Simulation summary

1. TaNb2C3 in P-3m1: PBEsol lattice parameter a 3.144 Å, lattice constant c 7.706 Å, mass density 10.14 g/cm3, ⟨dNN⟩ 2.216 Å